CrNi (#123) was studied in DFT-PBE, where its formation energy from the elements equals 0.01 eV per atom.

Within DFT-r2SCAN, ZnMnN2 (P1) is found to have a formation energy from the elements of -0.22 eV per atom.

Within r²SCAN+rVV10, NaNbO6PbTc (#1) is found to have a formation energy from the elements of -2.16 eV per atom.

Within DFT-r2SCAN, Bi5K3O12 (#107) is found to have a formation energy from the elements of -1.26 eV per atom.

Cl2F2Th (#141) was studied in DFT-r2SCAN, where its formation energy from the elements equals -3.47 eV per atom.

AlNbRe2 (#225) was studied in DFT-r2SCAN, where its formation energy from the elements equals -0.23 eV per atom.

Within DFT-PBE, CoCuKS2 (#66) is found to have a formation energy from the elements of -0.58 eV per atom.

GeHNaO3 (#4) was studied in r²SCAN+rVV10, where its formation energy from the elements equals -1.71 eV per atom.

BIr3Zr (#221) was studied in DFT-r2SCAN, where its formation energy from the elements equals -0.62 eV per atom.

AlAuHf (#187) was studied in DFT-r2SCAN, where its formation energy from the elements equals -0.59 eV per atom.

Within r²SCAN+rVV10, HgS2SeTl4 (#72) is found to have a formation energy from the elements of -0.36 eV per atom.

OsScZn (#63) was studied in DFT-r2SCAN, where its formation energy from the elements equals -0.40 eV per atom.

Within DFT-r2SCAN, Cu2Fe3O8Pd (#166) is found to have a formation energy from the elements of -1.12 eV per atom.

Be3Nb2S6 (Pm) was studied in DFT-r2SCAN, where its formation energy from the elements equals -1.19 eV per atom.

B2BiNaO6 (#148) was studied in DFT-r2SCAN, where its formation energy from the elements equals -1.95 eV per atom.

Li2MnSiO4 (lithium manganese orthosilicate) (#4) was studied in r²SCAN+U, where its formation energy from the elements equals -2.61 eV per atom.